- Nb$_{2}$NiOsSn$_{2}$ in I$\bar{4}$2d: r2SCAN mean Bader charge on niobium atoms 1.22 e, mean Bader charge on nickel atoms -1.01 e, mean Bader charge on osmium atoms -1.58 e, mean Bader charge on tin atoms 0.07 e
- Zr$_{5}$RhZn$_{4}$ in P4/mmm: r2SCAN calculated bandgap 0.0 eV